Computed values

the study of adsorption in the RPA (on RPBE's orbitals and r2SCAN's structures) gives a (0001) slab of In2 N1 Ti2 (R-3m) (sites: 1) an adsorption energy of CO in the RPA of -0.04 eV.
HSE06 predicts that AgAlSnS4 (I-4) has a theoretical band gap of 2.75 eV.
r2SCAN+rVV10 predicts that Tl2CdCl8 (C2/m) (orbitals: Cd Cl Tl) has a share of Tl p at the top of a free layer's filled states of 0.00 %, a share of Cd s at the bottom of a free layer's empty states of 1 %, a share of Cd d at the bottom of a free layer's empty states of 0.00 %, a share of Cl s at the bottom of a free layer's empty states of 4 %, a share of Cl p at the bottom of a free layer's empty states of 48 % and a share of Tl s at the bottom of a free layer's empty states of 45 %.
HSE06 gives Be1 Ge1 Te4 Tl2 (I-42m) a theoretical least direct gap of 0.91 eV and a theoretical band gap with spin-orbit coupling of 0.66 eV.
r²SCAN predicts that ThRuSiN (P4/nmm) has a density of 8.78 g/cm³, a cohesive energy of 6.66 eV/atom and a states at Fermi level of 0.353 per eV per atom.
r²SCAN predicts that N2 O1 Zr6 (P-31m) has a shear modulus of 93 GPa and a Young's modulus of 236 GPa.
r2SCAN+rVV10 predicts that Ag24 Au1 P7 Te32 (P1) has an energy of formation of 0.04 eV/atom.
r²SCAN predicts that O4 Y2 (C2/m) has a density of 5.20 g/cm³, an energy above competing phases of 1 meV/atom and a cohesive energy of 6.50 eV/atom.